According to PBEsol+DMFT, Mn2RuAl3 (space group P4/mmm) has a theoretical band gap of 0.00 eV.